Computed values

beta-Ga2O3 in C2/m, Li on Ga's site next to a vacancy of O, on the Ga site with 4 O neighbours at a mean 1.84 Å and the O site with 3 Ga neighbours at a mean 1.91 Å, net spin 2 μB at charge +2 and 1 μB at charge +1; DD-r2SCAN (remark: such barriers missed their lab check, and real ones can be far lower); Marcus barrier for conduction-band electron capture by the +2 charge state: 1.36 eV
diamond cubic Si in Fd-3m, In on Si's site next to interstitial Fe, net spin 4 μB at charge +1 and 3 μB at charge 0; hybrid DFT (HSE06) (remark: such barriers missed their lab check, and real ones can be far lower); Marcus barrier for hole capture in charge state 0: 0.03 eV